Simulation summary

apatite-type Pb₅P₃O₁₂I
functional: HSE06
optical permittivity ε_opt: 4.22
RI: 2.05
linear birefringence: 0.031
below-bandgap Fresnel reflectance: 0.119
electronic part of the polarisability (αel): 41.8 Å³ per formula unit